First-principles data

When YSc3AlN5 (Cm) is calculated with PET-OMat-S (machine-learned potential), the G_Hill is 117.8 GPa, the VRH Young's modulus is 288.6 GPa, the highest Γ-point phonon frequency of the simulation cell is 626.3 cm^-1 and the mixing energy relative to YSc4N5 and YAl4N5 in the C2/m structure is 47.70 meV atom⁻¹.

We ran DFT-LDA on GeSb2S4 (R3m, #160) and found that its G_Hill is 34.22 GPa, its VRH Young's modulus is 83.78 GPa, its elastic constant C11 is 112.3 GPa and its elastic constant C12 is 32.62 GPa.

We ran PET-OMAD-S+D3(BJ) (machine-learned potential) on HgZnSSe (P3m1, #156) and found that its G_Hill is 18.56 GPa, its VRH Young's modulus is 50.87 GPa, its elastic constant C11 is 89.20 GPa, its elastic constant C12 is 54.07 GPa, its elastic constant C13 is 47.29 GPa and its elastic constant C33 is 115.7 GPa.

We ran MACE-MPA-0 (machine-learned potential) on Mg2Cd2ZnCuO6 (Cm) and found that its G_Hill is 28.43 GPa, its VRH Young's modulus is 78.12 GPa, its highest Γ-point phonon frequency of the simulation cell is 518.2 cm^-1 and its mixing energy relative to MgCdZnO3 and MgCdCuO3 in the P1 structure is 1.095 meV atom⁻¹.

We ran Stillinger-Weber (force field) on Hg4Zn4Se3STe4 (Pm) and found that its G_Hill is 18.58 GPa, its VRH Young's modulus is 50.46 GPa, its highest Γ-point phonon frequency of the simulation cell is 397.6 cm^-1 and its mixing energy relative to HgZnSTe and HgZnSeTe in the R3m structure is 0.799 meV atom⁻¹.

We ran EAM (force field) on Fe2Co3Ni3 (P-4m2, #115) and found that its G_Hill is 60.31 GPa, its VRH Young's modulus is 160.7 GPa, its elastic constant C11 is 193.3 GPa, its elastic constant C12 is 143.5 GPa, its elastic constant C13 is 143.2 GPa and its elastic constant C33 is 192.8 GPa.

When GaP (F-43m) is measured, the shear modulus is 58 GPa (zincblende, isotropic polycrystal average), the Young's modulus is 140 GPa, the C11 is 142 GPa (293 K), the C12 is 62.53 GPa (zincblende, single crystal, 300 K, n-type, 1-8e16 cm-3), the C44 is 70.47 GPa (single crystal, 300 K) and the Poisson's ratio is 0.31 (single crystal). When 3C-GaP is calculated with DFT-LDA, the G_Hill is 54.68 GPa, the VRH Young's modulus is 135.8 GPa, the elastic constant C11 is 139.1 GPa, the elastic constant C12 is 61.84 GPa, the elastic constant C44 is 69.04 GPa and the Hill-averaged Poisson ratio is 0.242.

When Pb2ZrNbO6 (P4/m, #83) is calculated with MACE-MPA-0 (machine-learned potential), the G_Hill is 49.55 GPa, the VRH Young's modulus is 133.6 GPa, the elastic constant C11 is 194.2 GPa, the elastic constant C12 is 113.5 GPa, the elastic constant C13 is 113.0 GPa and the elastic constant C33 is 268.6 GPa.

When Sr3CuFe2O6 (Pmmm, #47) is calculated with CHGNet 0.3.0 (machine-learned potential), the G_Hill is 44.16 GPa, the VRH Young's modulus is 114.5 GPa and the Hill-averaged Poisson ratio is 0.296.

When NbMo2 (P-3m1, #164) is calculated with PET-OMAD-S (machine-learned potential), the G_Hill is 75.15 GPa, the VRH Young's modulus is 202.8 GPa, the elastic constant C11 is 321.1 GPa, the elastic constant C12 is 166.0 GPa, the elastic constant C13 is 187.7 GPa and the elastic constant C33 is 289.2 GPa.

When Mg4ZnCdO6 (Pm) is calculated with r²SCAN, the G_Hill is 95.74 GPa, the VRH Young's modulus is 240.6 GPa, the highest Γ-point phonon frequency of the simulation cell is 619.2 cm^-1, the mixing energy relative to Mg2ZnO3 and Mg2CdO3 in the P21/m structure is 16.07 meV atom⁻¹, the Hill-averaged Poisson ratio is 0.257 and the isotropic aggregate VP is 7.561 km s⁻¹.

We ran MACE-MPA-0 (machine-learned potential) on ZnSiO3 (C2/m, #12) and found that its G_Hill is 53.55 GPa and its VRH Young's modulus is 145.0 GPa.

When Cd2STe (P3m1, #156) is calculated with Stillinger-Weber (force field), the G_Hill is 26.18 GPa, the VRH Young's modulus is 66.60 GPa, the elastic constant C11 is 81.09 GPa, the elastic constant C12 is 31.33 GPa, the elastic constant C13 is 29.95 GPa and the elastic constant C33 is 94.61 GPa.

When Li2TaNbO6 (R3, #146) is calculated with GGA-PBEsol, the G_Hill is 38.99 GPa, the VRH Young's modulus is 102.1 GPa, the mixing energy relative to LiNbO3 and LiTaO3 in the R-3 structure is 0.969 meV atom⁻¹, the Hill-averaged Poisson ratio is 0.309, the isotropic aggregate VP is 4.955 km s⁻¹ and the transverse acoustic velocity vT in polycrystalline form is 2.603 km s⁻¹.

We ran PET-MAD-S 1.6 (machine-learned potential) on Mg3InPt4Zn4 (Pmm2) and found that its G_Hill is 54.26 GPa, its VRH Young's modulus is 140.8 GPa, its highest Γ-point phonon frequency of the simulation cell is 305.1 cm^-1 and its mixing energy relative to MgPtZn and InPtZn in the Imma structure is -16.41 meV atom⁻¹.

We ran MACE-MPA-0+D3(BJ) (machine-learned potential) on Ga4TeSSe2 (P3m1, #156) and found that its G_Hill is 18.13 GPa, its VRH Young's modulus is 45.69 GPa, its highest Γ-point phonon frequency of the simulation cell is 297.3 cm^-1, its mixing energy relative to Ga2TeSe and Ga2SSe in the P-6m2 structure is 19.35 meV atom⁻¹ and its Hill-averaged Poisson ratio is 0.260.

When Zn5S2Se2Te (Imm2, #44) is calculated with Stillinger-Weber (force field), the G_Hill is 34.88 GPa, the VRH Young's modulus is 92.32 GPa, the Hill-averaged Poisson ratio is 0.324, the isotropic aggregate VP is 5.228 km s⁻¹, the transverse acoustic velocity vT in polycrystalline form is 2.670 km s⁻¹ and the Debye temperature from elastic constants is 313.3 K.

We ran PET-MAD-S 1.6 (machine-learned potential) on TiMoSi2 (Pmn21, #31) (remark: doubtful: it relaxed to a cell whose proportions differ from the given one's by over 8%) and found that its G_Hill is 98.20 GPa and its VRH Young's modulus is 248.1 GPa.

We ran PET-MAD-S 1.6 (machine-learned potential) on Na3Sc3Ag6As4P2 (P321, #150) and found that its G_Hill is 31.27 GPa, its VRH Young's modulus is 80.36 GPa, its highest Γ-point phonon frequency of the simulation cell is 268.4 cm^-1, its mixing energy relative to NaScAg2As2 and NaScAg2P2 in the P-62m structure is -0.204 meV atom⁻¹, its Hill-averaged Poisson ratio is 0.285 and its isotropic aggregate VP is 4.235 km s⁻¹.

When Cs5RbCl6 (P-3m1, #164) is calculated with MACE-MPA-0 (machine-learned potential), the G_Hill is 5.95 GPa, the VRH Young's modulus is 15.60 GPa, the elastic constant C11 is 20.90 GPa, the elastic constant C12 is 8.82 GPa, the elastic constant C13 is 11.18 GPa and the elastic constant C33 is 19.88 GPa.

When InGaAlAs3 (P3m1, #156) is calculated with SevenNet-0 (machine-learned potential), the G_Hill is 22.01 GPa, the VRH Young's modulus is 57.81 GPa, the elastic constant C11 is 86.49 GPa, the elastic constant C12 is 38.28 GPa, the elastic constant C13 is 32.35 GPa and the elastic constant C33 is 86.28 GPa.

When TiCuAl2 (Imm2, #44) is calculated with EAM (force field) (remark: doubtful: it relaxed to a cell whose proportions differ from the given one's by over 8%), the G_Hill is 32.78 GPa, the VRH Young's modulus is 86.74 GPa, the Hill-averaged Poisson ratio is 0.323, the isotropic aggregate VP is 5.403 km s⁻¹, the transverse acoustic velocity vT in polycrystalline form is 2.762 km s⁻¹ and the Debye temperature from elastic constants is 365.8 K.

We ran PBE+U on BaSrZrTiO6 (F-43m) and found that its G_Hill is 98.46 GPa, its VRH Young's modulus is 243.8 GPa, its highest Γ-point phonon frequency of the simulation cell is 778.6 cm^-1, its Hill-averaged Poisson ratio is 0.238, its isotropic aggregate VP is 7.198 km s⁻¹ and its transverse acoustic velocity vT in polycrystalline form is 4.221 km s⁻¹.

We ran MACE-MPA-0 (machine-learned potential) on Al6P2NAs3 (P31m, #157) and found that its G_Hill is 33.66 GPa, its VRH Young's modulus is 89.38 GPa, its highest Γ-point phonon frequency of the simulation cell is 530.5 cm^-1, its mixing energy relative to Al2PAs and Al2NAs in the P3m1 structure is 15.28 meV atom⁻¹, its Hill-averaged Poisson ratio is 0.328 and its empirically predicted hardness HV is 5.083 GPa.